MoN (P63/mmc), +2.4% uniaxial strain along [1-100] by r²SCAN → mean transverse strain -0.548 %
tungsten(VI) oxide (P4̄2₁m, #113), uniaxial strain ε = -1.6% along [001] by r²SCAN → mean transverse strain 0.611 %
RuCo2Ni2Si10 (R3m), +2.4% uniaxial strain along [0001] by r²SCAN → mean transverse strain -0.637 %
Ta₄SnC₂Se (P6̄m2, #187), uniaxial strain ε = +1.5% along [11̄00] by r²SCAN → mean transverse strain -0.424 %
mercury beryllium sulfide Hg₃Be₂S₅ (R3m, #160), uniaxial strain ε = -1% along [0001] by r²SCAN → mean transverse strain 0.411 %
MnCo₃Ga₂ intermetallic (P3̄m1, #164), uniaxial strain ε = +1.2% along [11̄00] by r²SCAN → mean transverse strain -0.351 %
NbVRu₄Zn₂ intermetallic (P4/mmm, #123), uniaxial strain ε = -1% along [110] by r²SCAN → mean transverse strain 0.311 %
BaSn2Te3 (P-3m1), -1.2% uniaxial strain along [0001] by HSE06 → mean transverse strain 0.439 %
ordered Hf₀.₈Ti₀.₂SeTe (P3m1, #156), uniaxial strain ε = -0.75% along [11̄00] by r2SCAN+rVV10 → mean transverse strain 0.216 %
CrPt₇ intermetallic (I4/mmm, #139), uniaxial strain ε = -1.5% along [001] by r²SCAN → mean transverse strain 0.577 %
BaPb₃ intermetallic (R3̄m, #166), uniaxial strain ε = +0.75% along [0001] by r²SCAN → mean transverse strain -0.212 %
TaNb₂Co₈Al intermetallic (R3m, #160), uniaxial strain ε = +1% along [0001] by PBEsol → mean transverse strain -0.269 %
ordered Cd₀.₂₅Hg₀.₇₅S (R3m, #160), uniaxial strain ε = +1.2% along [112̄0] by r²SCAN → mean transverse strain -0.470 %
W₅Mo₄ intermetallic (I4/mmm, #139), uniaxial strain ε = +4.5% along [110] by r²SCAN → mean transverse strain -1.178 %
iridium aluminum oxide IrAlO₄ (I4₁md, #109), uniaxial strain ε = +2% along [110] by r²SCAN → mean transverse strain -0.760 %
titanium tantalum antimonide Ti₅TaSb₂ (P4̄m2, #115), uniaxial strain ε = -1% along [001] by r²SCAN → mean transverse strain 0.275 %